Calculations on a free-standing (001) slab of tetragonal (P42/nmc) HfO₂ with 6 cation layers (indexed on a 3.6 × 3.6 × 5.2 Å cell, with 1 × (O replaced by 2 F) on each face per 25 Å² cell) with r²SCAN+rVV10 (remark: not checked against measurements; the film left that phase as it relaxed, and what it became depends on the search) yield a surface excess stress per side of the slab, parallel to the 5.04 Å cell axis (negative if compressive) of 0.11 N/m, an excess stress per surface transverse to the 5.04 Å cell edge (positive values tensile) of 1.72 N/m and an absolute excess shear stress per surface along the 5.04 Å lattice vector of 1.93 N/m.